With r2SCAN, we obtain for HfRh2Ga in #139 a unit-cell parameter a of 4.209 Å and a unit-cell edge length c of 6.899 Å. With r2SCAN, we obtain for a gallium-on-silicon substitution (Ga_{Si}) (site 8 of 10) in SnSi5 in #1 (substituted fraction x = 1/30) a unit-cell parameter a of 3.960 Å, a b-axis lattice constant of 7.982 Å, a unit-cell edge length c of 8.947 Å, a doped-site bond distance d_avg, averaged over the 4 nearest neighbours of 2.417 Å and an atomic volume change ΔΩ/Ω_0 of 0.237 %. With r2SCAN, we obtain for a boron-on-tellurium substitution (B_{Te}) in Nb5Te4 in #87 (substituted fraction x = 1/12) a unit-cell parameter a of 10.29 Å, a unit-cell edge length c of 3.689 Å, a doped-site bond distance d_avg, averaged over the 6 nearest neighbours of 2.422 Å and an atomic volume change ΔΩ/Ω_0 of -2.354 %. With r2SCAN, we obtain for Pd substituting for Ni in RhCo3Ni2Al6 in Fmmm (1 in 4) (remark: doubtful) a unit-cell parameter a of 5.792 Å, a b-axis lattice constant of 5.795 Å, a unit-cell edge length c of 17.42 Å, a doped-site bond distance d_avg, averaged over the 8 nearest neighbours of 2.552 Å and an atomic volume change ΔΩ/Ω_0 of 2.148 %. As measured, AlAs (zincblende, F-43m) has a density of 3.76 g/cm³. With r2SCAN, we obtain for wurtzite aluminum arsenide in #186 a unit-cell parameter a of 4.004 Å, a unit-cell edge length c of 6.587 Å, a calculated density of 3.700 g/cm3, an average nearest-neighbour interatomic distance of 2.456 Å and a minimum atomic pair distance r_min of 2.456 Å. With PBEsol, we obtain for a zinc-on-sulfur substitution (Zn_{S}) in orthorhombic indium monosulfide (substituted fraction x = 1/16) a unit-cell parameter a of 3.922 Å, a b-axis lattice constant of 11.43 Å, a unit-cell edge length c of 3.918 Å, a doped-site bond distance d_avg, averaged over the 3 nearest neighbours of 2.729 Å and an atomic volume change ΔΩ/Ω_0 of -4.836 %. Calculations on a cadmium-on-scandium substitution (Cd_{Sc}) in delafossite ScCuO2 in #166 (substituted fraction x = 1/13) with r2SCAN yield a unit-cell parameter a of 3.225 Å, a unit-cell edge length c of 17.10 Å, a doped-site bond distance d_avg, averaged over the 6 nearest neighbours of 2.295 Å and an atomic volume change ΔΩ/Ω_0 of 0.955 %. With r2SCAN, we obtain for LiCdPSe4 in #82 a unit-cell parameter a of 6.272 Å and a unit-cell edge length c of 9.686 Å.